Calculated properties

RhPt$_8$ (space group I4/mmm, No. 139), Ag$_{Pt}$ defect (next to 11 Pt and 1 Rh), 1 out of 24
functional: DFT (LDA)
remark: doubtful: the average over energy may be far from the value at the Fermi level itself, and can even change the other way
density of states within about 0.4 eV of the Fermi energy: 1.555 states/eV per atom

ScZnIn$_2$, (001) thin film, ~7 Å slab cut parallel to {0001} of the hexagonal parent structure, with Mg occupying the outermost In sites
functional: DFT-HSE06
WF: 3.73 eV

CaTeMoO$_6$ (space group P$\bar{4}$2$_1$m, No. 113)
functional: DFT-HSE06
calculated energy band gap: 4.36 eV

(110)-oriented Ba$_2$Zr$_3$O$_8$ surface (space group C2/m, No. 12), 17.2 Å thick film
functional: DFT (LDA)
ionization potential: 5.36 eV

(11$\bar{2}$0)-oriented PtFeO$_2$ surface (space group R$\bar{3}$m, No. 166), 4.2 Å thick film
functional: DFT-r2SCAN
WF: 4.67 eV

BaH$_4$O$_3$ (space group Pmc2$_1$, No. 26), Vac$_{H}^{0}$ defect (site 3 of 3), 32-site supercell
functional: DFT-r2SCAN
net spin magnetization integrated over the cell: 1 μB
highest spin magnetic moment among all atomic sites: 0.311 μB

Pt2In3 (space group P-3m1), Sn substituting for In (11-fold site), 1 in 18
functional: r2SCAN+SOC
remark: doubtful: it includes the strain energy of another functional's geometry
energy of substitution: 0.44 eV

(110)-oriented fcc Co surface, 8.6 Å thick film
functional: DFT-PBEsol
magnetic moment per atom: 1.67 μB/atom

GaAl4P4As (space group Cm), (010) surface, 7.8 Å film
functional: DFT-r2SCAN
surface formation energy: 0.96 J/m^2

Na2LiRhH6 (space group Fm-3m), (110) surface, 5.1 Å film
functional: MACE-MPA-0 (machine-learned potential)
surface formation energy: 0.48 J/m^2

Ti$_3$Hf$_2$C$_2$N$_3$ (space group Imm2, No. 44), Vac$_{C}^{0}$ defect (next to 2 Hf and 4 Ti), 50-site supercell
functional: HSE12
density of states within about 0.4 eV of the Fermi energy: 0.245 states/eV per atom

Rh8Ni (space group I4/mmm)
functional: PET-OMat-S (machine-learned potential)
mean atomic volume: 13.7 Å^3/atom